Simulation summary

Calculations on Y2AsPO8 (I-4m2) with rSCAN yield an average electron effective mass of 0.65 mₑ.

Calculations on cubic CaTl$_{3}$ intermetallic (#221) with GGA-PBEsol (remark: without LO-TO splitting) yield a highest Γ-point phonon frequency of 144 cm^-1.

Calculations on antifluorite lithium selenide with GW (G0W0 from LDA) yield a calculated E$_{gap}$ of 4.3 eV.

With LDA, we obtain for L12 Zr$_{3}$Al (under 8 GPa) an electronic density of states near the Fermi level (within about 0.2 eV) of 0.652 states/eV per atom and a ⟨v$_{F}$⟩ of 3.916 10⁵ m/s.

With GGA-PBEsol, we obtain for tetragonal In$_{2}$AsN (#115) a mass per unit volume of 6.254 g/cm3, a mean nearest-neighbour (NN) spacing of 2.325 Å, an average distance from As to its 4 nearest neighbors of 2.569 Å and an average distance from N to its 4 nearest neighbors of 2.243 Å.

With GGA-PBEsol, we obtain for hexagonal titanium monosulfide (TiS) (#187) (remark: doubtful) an electronic density of states near the Fermi level (within about 0.2 eV) of 0.186 states/eV per atom.

With LDA, we obtain for tetragonal ordered Sn$_{0.375}$Si$_{0.625}$ (#115) (remark: doubtful: the gap is so narrow that the bands may be inverted) a hole effective mass m$_{h}$* harmonically averaged over directions of 0.148 mₑ.

Calculations on trigonal gallium aluminum phosphide (GaAl$_{2}$P$_{3}$) (#156) with LDA yield an average volume per atom of 20 Å³/atom.